Simulation summary

With r²SCAN, we obtain for Zr5Zn3 (P4/mmm) a free-carrier plasma frequency of 3.27 eV, a root-mean-square Fermi velocity of 3.25 ×10⁵ m/s, a ρλ of 16.1 ×10⁻¹⁶ Ω m², a lowest free-carrier plasma energy of 1.97 eV, a largest principal value of ω$_{p}$ of 3.75 eV and a ρλ product along the best axis of 12.7 ×10⁻¹⁶ Ω m².
Calculations on AuGaBi$_{3}$ (Ima2, orthorhombic) with r2SCAN+rVV10 yield a free-carrier plasma frequency of 3.85 eV, a root-mean-square Fermi velocity of 7.52 ×10⁵ m/s, a ρλ of 27.1 ×10⁻¹⁶ Ω m², a lowest free-carrier plasma energy of 2.78 eV, a largest principal value of ω$_{p}$ of 4.39 eV and a ρλ product along the best axis of 21.5 ×10⁻¹⁶ Ω m².